When Na3PaPu2Te6 in C2/m is calculated with r2SCAN+rVV10, the formation energy from the elements is -1.29 eV per atom.

When monoclinic C4H4CoN2O6V2 in C2/c is calculated with r2SCAN+rVV10, the critical temperature for antiferromagnetic order is 5.4 K, the molecular-field ordering temperature is 7.7 K, the asymptotic Curie temperature is -8.7 K, the energy width of the spin-wave spectrum is 1.4 meV, the maximum magnon velocity is 0.81 km/s and the minimum magnon velocity v_min is 0.48 km/s.